At the TPSS level, Ca2ZnN2 in I4/mmm, #139 shows a m_h* (harmonic average over directions) of 0.782 m_0.